Computed values

Q: What does ωB97M-V//ωB97X-D3(BJ) give for the gas-phase dissociative electron attachment e⁻ + SiF2(OtBu) → SiF2⁻ + OtBu (remark: not checked against measurements)?
A: The thermochemical threshold energy at 0 K is 2.53 eV.

Q: What does B2GP-PLYP-D3(BJ)//ωB97X-D3(BJ) give for electron-impact ion-pair formation from gas-phase SiHClI giving SiClI⁺ and H⁻ (remark: not checked against measurements)?
A: The thermochemical threshold energy at 0 K is 10.51 eV.